With GFN1-xTB (tight binding), we obtain for rock-salt AgCl (+2.4% biaxial strain parallel to (111), zero out-of-plane strain) a ΔE vs. the undeformed cell of 9.454 meV/atom and an average of the two in-plane principal stresses (tension taken as positive) of 2.742 GPa.
Calculations on wurtzite CdSe (+0.75% (0001) biaxial strain) with SevenNet-0+D3(BJ) (machine-learned potential) yield a ΔE vs. the undeformed cell of 0.730 meV/atom and an average of the two in-plane principal stresses (tension taken as positive) of 0.534 GPa.
Calculations on Al$_{2}$O$_{3}$ (R3m, no. 160) (uniaxial [0001] strain of +2.4%, laterally clamped) with PBE+D3 (remark: doubtful) yield a ΔE vs. the undeformed cell of 6.198 meV/atom and a uniaxial stress (+ tensile, − compressive) of 8.777 GPa.
With PET-MAD-S 1.6 (machine-learned potential), we obtain for Sr$_{2}$AlTaO$_{6}$ (P4/mmm, no. 123) (+2% biaxial strain parallel to (001), zero out-of-plane strain) a ΔE vs. the undeformed cell of 12.53 meV/atom and an average of the two in-plane principal stresses (tension taken as positive) of 7.945 GPa.
With r²SCAN, we obtain for WGeSi (Amm2, no. 38) (-1% [010] uniaxial strain) a ΔE vs. the undeformed cell of 1.957 meV/atom and a uniaxial stress (+ tensile, − compressive) of -4.357 GPa.
Calculations on a 2D form of MoSe$_{2}$ (biaxially strained in plane by -2%) with GFN1-xTB (tight binding) yield a ΔE vs. the undeformed cell of 7.925 meV/atom and a mean normal membrane stress (tension positive) of -2.014 N/m.
With GGA-PBEsol, we obtain for Ba$_{3}$Ti$_{2}$SnO$_{9}$ (Pmm2, no. 25) (+1.5% [010] uniaxial strain) a ΔE vs. the undeformed cell of 2.022 meV/atom and a uniaxial stress (+ tensile, − compressive) of 3.387 GPa.
With GGA-PBE, we obtain for ZnO (+0.5% [0001] uniaxial strain) a ΔE vs. the undeformed cell of 0.111 meV/atom and a uniaxial stress (+ tensile, − compressive) of 0.706 GPa.
With PET-OMAD-S (machine-learned potential), we obtain for Ge$_{2}$Bi$_{2}$Te$_{5}$ (Cm, no. 8) (-1% (010) biaxial strain) a ΔE vs. the undeformed cell of 1.541 meV/atom and an average of the two in-plane principal stresses (tension taken as positive) of -0.802 GPa.
With GFN1-xTB (tight binding), we obtain for SnGeSi (P3m1, no. 156) (-3% [11$\bar{2}$0] uniaxial strain) a ΔE vs. the undeformed cell of 4.993 meV/atom and a uniaxial stress (+ tensile, − compressive) of -1.978 GPa.
Calculations on AgInCr$_{2}$O$_{8}$ (I$\bar{4}$, no. 82) (+1.6% biaxial strain parallel to (001), zero out-of-plane strain) with PET-OMAD-S (machine-learned potential) yield a ΔE vs. the undeformed cell of 4.513 meV/atom and an average of the two in-plane principal stresses (tension taken as positive) of 3.761 GPa.
With PET-OMat-S (machine-learned potential), we obtain for BaMg$_{14}$Ga (Amm2, no. 38) (+1% biaxial strain parallel to (010), zero out-of-plane strain) a ΔE vs. the undeformed cell of 1.032 meV/atom and an average of the two in-plane principal stresses (tension taken as positive) of 0.657 GPa.
Calculations on MgZnTi2O6 (R3) (+1% biaxial strain in the (0001) plane, other dimensions held) with PBE+U (remark: doubtful: it includes the strain energy of another functional's geometry) yield a ΔE vs. the undeformed cell of 1.891 meV/atom.
Calculations on CaNi$_{2}$P$_{2}$ (I4/mmm, no. 139) (+2.4% [001] uniaxial strain) with MACE-MPA-0 (machine-learned potential) yield a ΔE vs. the undeformed cell of 3.283 meV/atom and a uniaxial stress (+ tensile, − compressive) of 2.910 GPa.
With GGA-PBEsol, we obtain for In$_{8}$P$_{3}$As$_{2}$Sb$_{3}$ (Pm, no. 6) (+3% biaxial strain parallel to (100), zero out-of-plane strain) (remark: doubtful) a ΔE vs. the undeformed cell of 18.93 meV/atom.
Calculations on sphalerite (ZnS) (+1.5% biaxial strain parallel to (110), zero out-of-plane strain) with PET-OMat-S (machine-learned potential) yield a ΔE vs. the undeformed cell of 4.591 meV/atom and an average of the two in-plane principal stresses (tension taken as positive) of 2.340 GPa.
With PET-OMat-S (machine-learned potential), we obtain for a 2D form of Nb$_{2}$SnMoS$_{8}$ (+1.6% uniaxial strain along the shortest lattice vector) a ΔE vs. the undeformed cell of 1.385 meV/atom and an in-plane uniaxial stress (+ tensile, − compressive) of 0.845 N/m.
With GGA-PBEsol, we obtain for HfC (R3m) (+2.4% biaxial strain in the (11-20) plane) a ΔE vs. the undeformed cell of 9.714 meV/atom and an average of the two in-plane principal stresses (tension taken as positive) of 4.577 GPa.
Calculations on WMoSSe$_{3}$ (P3m1, no. 156) (+2% biaxial strain parallel to (0001), zero out-of-plane strain) with CHGNet 0.3.0+D3(BJ) (machine-learned potential) yield a ΔE vs. the undeformed cell of 11.56 meV/atom and an average of the two in-plane principal stresses (tension taken as positive) of 4.534 GPa.
Calculations on GaAl$_{2}$N$_{3}$ (P3m1, no. 156) (+3% biaxial strain parallel to (0001), zero out-of-plane strain) with PBE+D3(BJ) yield a ΔE vs. the undeformed cell of 28.00 meV/atom and an average of the two in-plane principal stresses (tension taken as positive) of 13.30 GPa.
Calculations on Mg2SnGeO6 (Cm) (-0.8% biaxial strain in the (100) plane) with GGA-PBEsol yield a ΔE vs. the undeformed cell of 1.075 meV/atom and an average of the two in-plane principal stresses (tension taken as positive) of -1.581 GPa.
With GGA-PBEsol, we obtain for NbAs (I41md) (-1% biaxial strain in the (001) plane) a ΔE vs. the undeformed cell of 3.523 meV/atom and an average of the two in-plane principal stresses (tension taken as positive) of -3.237 GPa.
With GGA-PBE, we obtain for GaAlO3 (Cm) (+1% biaxial strain in the (001) plane) a ΔE vs. the undeformed cell of 2.019 meV/atom and an average of the two in-plane principal stresses (tension taken as positive) of 3.436 GPa.
With SevenNet-l3i5 (machine-learned potential), we obtain for Li$_{2}$TaNbO$_{6}$ (R$\bar{3}$, no. 148) (-0.8% (0001) biaxial strain) a ΔE vs. the undeformed cell of 1.004 meV/atom and an average of the two in-plane principal stresses (tension taken as positive) of -1.830 GPa.
Calculations on TiTaNbRu$_{3}$ (Pmm2, no. 25) (-1.5% (001) biaxial strain) with GGA-PBEsol (remark: doubtful) yield a ΔE vs. the undeformed cell of 6.421 meV/atom.
With Tersoff (force field), we obtain for wurtzite BeO (P6$_{3}$mc, no. 186) ([0001]–[11$\bar{2}$0] shear strain: +3.38%) a ΔE vs. the undeformed cell of 4.315 meV/atom and a tangential stress of 5.489 GPa.
With GGA-PBE, we obtain for HfZrO4 (P21/m) (+2.4% biaxial strain in the (010) plane) a ΔE vs. the undeformed cell of 8.901 meV/atom and an average of the two in-plane principal stresses (tension taken as positive) of 4.973 GPa.
Calculations on AgSbS2 (Pmmm) (+1.6% biaxial strain in the (001) plane) with PET-OMat-S (machine-learned potential) yield a ΔE vs. the undeformed cell of 1.955 meV/atom and an average of the two in-plane principal stresses (tension taken as positive) of 0.766 GPa.
Calculations on Mg$_{7}$Ti (P$\bar{6}$m2, no. 187) (-0.75% (0001) biaxial strain) with EAM (force field) yield a ΔE vs. the undeformed cell of 0.778 meV/atom and an average of the two in-plane principal stresses (tension taken as positive) of -0.784 GPa.
Calculations on ordered Mg$_{0.5}$Zn$_{0.5}$Te (P3m1, no. 156) (+2% biaxial strain parallel to (0001), zero out-of-plane strain) with GGA-PBE yield a ΔE vs. the undeformed cell of 6.424 meV/atom and an average of the two in-plane principal stresses (tension taken as positive) of 1.591 GPa.
Calculations on Li$_{2}$AgHF$_{2}$ (P$\bar{3}$m1, no. 164) (-2.25% (0001) biaxial strain) with SevenNet-l3i5 (machine-learned potential) yield a ΔE vs. the undeformed cell of 4.235 meV/atom and an average of the two in-plane principal stresses (tension taken as positive) of -2.977 GPa.
With rigid-ion Morse (force field), we obtain for MgZnAl$_{4}$O$_{8}$ (F$\bar{4}$3m, no. 216) (+3.6% biaxial strain parallel to (001), zero out-of-plane strain) a ΔE vs. the undeformed cell of 32.01 meV/atom and an average of the two in-plane principal stresses (tension taken as positive) of 13.95 GPa.